Ga$_2$GeSe (I$\bar{4}$2d)
functional: DFT (r2SCAN)
mass per unit volume: 5.09 g/cm3
signed distance to the hull of all other phases (positive above): -6 meV per atom
E$_{coh}$ per atom: 3.37 eV atom⁻¹

olivine dimagnesium silicate(010) slab
functional: DFT (r2SCAN)
VBM depth below vacuum: 5.84 eV

orthorhombic strontium hafnium oxide(101) slab (Pnma)
functional: DFT (r2SCAN)
surface energy per unit area: 1.33 J/m^2

Ta$_2$NbC$_3$ (tantalum niobium carbide) (Immm)
functional: DFT (r2SCAN)
magnetization M: 0.00 μB per atom